With HISS, we obtain for a Si dangling bond (backed by two O and one Si) with Sb in place of the Si near the interface of SiO2 on Si(001) (model 2) (0.9 Å into the amorphous SiO2 from interface 1) (remark: one site in one model; shallow levels aren't counted) a stable charge across the gap of Si of 0.00 e.
Calculations on a Si dangling bond (backed by two N and one O) with As in place of the Si near the interface of Si4O5N2 on Si(001) (1.9 Å into the amorphous Si4O5N2 from interface 1) with HISS (remark: one site in one model; shallow levels aren't counted) yield a stable charge across the gap of Si of 0.00 e.
Calculations on the near-interfacial P_Si defect with H incorporated in Si$_3$N$_4$-on-Si(001) (1.2 Å on the silicon side of interface no. 1) with r2SCAN meta-GGA (remark: one site in one model; shallow levels aren't counted) yield a stable charge across the gap of Si of 0.00 e.